Computed values

Ca₃Cu₂O₅ (Immm), O-site F (F_O) (site 3 of 3), 20% F substitution
functional: DFT (PBEsol)
density of states N(E) averaged over approximately E_F ± 0.4 eV: 0.172 states/eV per atom